Computed values

- amorphous InGaZnO₄ with a low mass density of 5.24 g cm⁻³, O atom (bonded to 3 In and 1 Ga; 3.42 Å from the defect) at an O vacancy holding one H (charge -1; as H on metal; the missing O was bonded to 2 Ga and 1 Zn; nearest metals Zn at 1.5 Å, Ga at 1.7 Å, Ga at 2.1 Å, In at 3.3 Å and In at 3.8 Å): HSE06 on r2SCAN geometries (remark: such values missed their lab check; a learned potential made the glass; metals trap two of the electrons, and in HSE06 such forms are almost never as stable as charge +1) ¹⁷O quadrupole coupling C_Q (eQV_zz/h) 1.93 MHz